First-principles data

Formula  Symmetry  Case  Method  Formation energy [eV]
Hf3N4Y  P63/mmc, #194  neutral vacancy on the nitrogen sublattice, N-rich regime  r²SCAN  3.61